DFT results

Co12Hf2P7 (space group P-6)
functional: r²SCAN
V/N: 11 Å³/atom

NiFe4 (space group I4/m)
functional: r²SCAN
shear modulus μ: 75 GPa
Young's modulus (Y): 198 GPa

Zr8N5 (space group P-4m2)
functional: r²SCAN
shear modulus μ: 86 GPa
Young's modulus (Y): 224 GPa

antifluorite Na2Se
functional: HSE
calculated band gap: 3.0 eV

scheelite-type RuKO4
functional: r²SCAN
heat of formation: -1.2 eV per atom

Bi2MgTe4 (space group R-3m)
functional: HSE
calculated min. direct gap: 1.18 eV

ZrZn2Sn (space group P4/mmm)
functional: r²SCAN
heat of formation: -0.3 eV per atom

Mg3Se2S (space group Cc)
functional: HSE
calculated band gap: 3.8 eV

Zn2OSe (space group I-42d)
functional: r²SCAN
net spin moment: 0.0 μ_B/atom

ScRbO2 (space group R-3m)
functional: r²SCAN
net spin moment: 0.0 μ_B/atom

Nb2TiC2 (space group R-3m), double counting: fixed, bands: r2scan, kelvin: 600
functional: r2SCAN+DMFT at 600 K with a fixed double counting, paramagnetic
calculated paramagnetic-phase band gap from dynamical mean-field theory: 0.0 eV
DMFT mass renormalization: 1.07
Sommerfeld parameter γ per f.u. in dynamical mean-field theory (DMFT): 3.3 mJ/(mol K²)
long-time μ_loc (DMFT): 0.04 μB
DMFT local moment μ_loc (instantaneous): 1.658 μB

Ni5TiSc4 (space group Cmmm)
functional: r²SCAN
V/N: 15 Å³/atom

Mn23Th6 (space group Fm-3m)
functional: r²SCAN
heat of formation: 0.0 eV per atom

pyrochlore In2Ge2O7
functional: r²SCAN
shear modulus μ: 98 GPa
Young's modulus (Y): 257 GPa

V2In2O7 (space group Fd-3m)
functional: HSE
net spin moment: 0.2 μ_B/atom

ScIrO4 (space group P21/c), (001) surface
functional: r²SCAN
surface energy γ: 1.3 J/m2

ZnCu2SiSe3S (space group Cm)
functional: r²SCAN
V/N: 20 Å³/atom

α-BaHfP2O8
functional: r2SCAN0
calculated min. direct gap: 8.08 eV
density: 4.74 g/cm^3
ΔE vs. competing phases: -15 meV/atom

GaTi6C3 (space group P2_1/m)
functional: r²SCAN
bulk modulus B: 154 GPa

Cu5K2Te5 (space group Cmcm)
functional: r²SCAN
V/N: 26 Å³/atom

Ir3Si2 (space group P-3m1)
functional: r²SCAN
bulk modulus B: 264 GPa

Ag2CdGeSeS3 (space group Cm)
functional: derived from DFT (r2SCAN)
E_g (r2SCAN starting point of G0W0): 0.77 eV

uzonite (As4S5)
functional: diffusion Monte Carlo on cohesion (with LDA's fixed nodes)
E_coh (DMC): 3.06 eV per atom

SnZr3O8 (space group P-43m)
functional: G0W0 with spin-orbit coupling
calculated band gap: 6.1 eV

Hf4Ni3P8 (space group P-4m2)
functional: r²SCAN
heat of formation: -1.0 eV per atom

Fe4NdB4 (space group P4_2/n)
functional: r²SCAN
heat of formation: -0.3 eV per atom

(10-11) Rh7Ni2 surface (space group P-31m)
functional: r²SCAN
work function: 4.7 eV

LuV2O6 (space group P-1)
functional: r2SCAN+DMFT at 600 K
magnetic-ion character at the poorer band edge in DMFT, set to 0 if gapless or if a wide band determines the gap: 35 %

Ca2Mg(CO3)3 (space group P31c)
functional: r²SCAN
calculated band gap: 5.4 eV

AlFe4Ge (space group C2/m)
functional: r2SCAN, under hydrostatic pressure
bulk modulus from hydrostatic compression: 151 GPa

(021) Al6Ca5O14 surface (space group Cmc2_1)
functional: r²SCAN
remark: perhaps lowered by a distortion
surface energy γ: 1.4 J/m2

Cd2MgS3 (space group Imm2)
functional: r2SCAN+rVV10
shear modulus μ: 17 GPa
Young's modulus (Y): 48 GPa